DFT results

ZrCp2Cl adsorbed on Si-terminated ZrSi2(021) (axes c < a < b)
functional: rev-vdW-DF2
remark: this method missed its lab check
formation energy ΔEf with respect to solid zirconium and gaseous CH4, HCl and H2: 6.75 eV